First-principles data

- reaction Ti(N(CH3)2)3(Cp)* → Ti(N(CH3)2)2(Cp)* + N(CH3)2* on N/Ti-terminated TiN(100): optB88-vdW//rev-vdW-DF2 (remark: this method puts whole depositions too far uphill) ΔE<sub>rxn</sub> (species adsorbed separately) -1.39 eV
- Ir (iridium) (space group Fm-3m, #225), (111) cleavage through a layer of substitutional S on Ir sites, S areal density 3.91 nm⁻², i.e. 1 per 4 in-plane primitive cells, uncharged cell, interlayer spacing 2.22 Å at the cut: r2SCAN (remark: not checked against measurements) change in unrelaxed cleavage energy per S atom with respect to the pristine crystal -1.65 eV, theoretical cohesive strength for rigid-block separation 32.8 GPa, relative change in peak traction with respect to the pure crystal -22.7 %